tetragonal Cd$_5$ZnO$_6$ [P$\bar{4}$m2] by DFT-HSE06 -> max. Γ phonon freq. (computed cell) 591.0 1/cm
triclinic ordered Al$_2$Se$_{1.5}$S$_{1.5}$ [P1] by DFT-HSE06 -> max. Γ phonon freq. (computed cell) 449.7 1/cm, Al$_2$Se$_3$–Al$_2$S$_3$ mixing energy (Cc endmembers as reference) 5.468 meV atom⁻¹
tetragonal LaMo$_2$C$_2$ [I4/mmm] by DFT-r2SCAN (remark: doubtful) -> max. Γ phonon freq. (computed cell) 548.2 1/cm
triclinic Rb$_3$LuBr$_4$Cl$_2$ [P$\bar{1}$] by DFT-r2SCAN -> max. Γ phonon freq. (computed cell) 251.0 1/cm, Rb$_3$LuCl$_6$–Rb$_3$LuBr$_6$ mixing energy (R$\bar{3}$ endmembers as reference) -8.020 meV atom⁻¹
monoclinic Rb$_2$CuAgZn$_2$Se$_4$ [C2/m] by DFT (LDA) -> max. Γ phonon freq. (computed cell) 322.5 1/cm
tetragonal FeO$_2$ [P4$_2$nm], +1.6% strain along the [100] axis, no transverse cell relaxation by MACE-MPA-0+D3(BJ) (machine-learned potential) -> max. Γ phonon freq. (computed cell) 482.1 1/cm, energy relative to the unstrained structure 1.069 meV atom⁻¹, uniaxial stress σ (positive in tension) 2.157 GPa
triclinic Si$_3$GeN$_4$O$_2$ [P1] by r2SCAN+D3(BJ)-ATM -> max. Γ phonon freq. (computed cell) 1014 1/cm, Ge$_2$N$_2$O–Si$_2$N$_2$O mixing energy (Cc endmembers as reference) 5.531 meV atom⁻¹
triclinic CsRbSi$_2$H$_4$ [P1] by DFT-r2SCAN -> max. Γ phonon freq. (computed cell) 1937 1/cm, RbSiH$_2$–CsSiH$_2$ mixing energy (C2 endmembers as reference) 1.548 meV atom⁻¹
triclinic ordered P$_2$Se$_{0.75}$S$_{0.25}$ [P1] by HSE06+D3(BJ) -> max. Γ phonon freq. (computed cell) 522.8 1/cm, P$_2$Se–P$_2$S mixing energy (C2/m endmembers as reference) 0.355 meV atom⁻¹
monoclinic Cs$_2$ThPbS$_4$ [P2/m] by DFT-r2SCAN -> max. Γ phonon freq. (computed cell) 284.0 1/cm
tetragonal YAgAuIn [I$\bar{4}$m2] by PET-MAD-S 1.6 (machine-learned potential) -> max. Γ phonon freq. (computed cell) 162.7 1/cm, YAg$_2$In–YAu$_2$In mixing energy (Fm$\bar{3}$m endmembers as reference) -7.683 meV atom⁻¹
MgSnO3 [Cmcm] by DFT-r2SCAN -> max. Γ phonon freq. (computed cell) 683.0 1/cm
orthorhombic CaMgY$_4$O$_8$ [Amm2] by DFT-PBEsol -> max. Γ phonon freq. (computed cell) 594.7 1/cm
monoclinic AgHg$_2$InSe$_3$S [Cm] by DFT-r2SCAN -> max. Γ phonon freq. (computed cell) 286.4 1/cm, AgHg$_2$InS$_4$–AgHg$_2$InSe$_4$ mixing energy (I$\bar{4}$2m endmembers as reference) 1.568 meV atom⁻¹
tetragonal InGa$_2$AlAs$_4$ [P$\bar{4}$2m] by DFT-r2SCAN -> max. Γ phonon freq. (computed cell) 351.2 1/cm
KAgAl2S4 [I-42m] by DFT-r2SCAN -> max. Γ phonon freq. (computed cell) 473.0 1/cm